{"compound": "4H-silicon carbide", "system": "defect pair of a carbon-on-silicon antisite defect and a carbon self-interstitial (C_Si–C_i), 4H polytype, charge +1, spin 1/2, on the quasi-cubic site of Si, about Cs symmetry, nucleus: C with 1 C at 1.52 Å and 3 Si at 1.88 to 1.98 Å, 1.52 Å from the atom with the most spin, mean of 2 alike", "method": "HSE06", "isotropic HFCC for ¹³C [MHz]": -14.9, "anisotropic ¹³C HFC A_aniso (A∥ = A_iso + 2A_aniso) [MHz]": 3.54, "Voronoi spin population of the atom [electrons]": 0.030, "atomic s spin population ρ_s (PAW sphere) [electrons]": -0.002}
{"compound": "C", "space_group": "Fd-3m", "system": "Nb on C's site, charge -1, spin 1, about Td symmetry, nucleus: C with 4 C at 1.49 to 1.56 Å, 2.59 Å from the atom with the most spin, mean of 12 alike", "method": "r2SCAN on HSE06 geometries", "remark": "in a test radical the isotropic part was over 25% off the all-electron value", "isotropic HFCC for ¹³C [MHz]": 30.8, "anisotropic ¹³C HFC A_aniso (A∥ = A_iso + 2A_aniso) [MHz]": 1.18}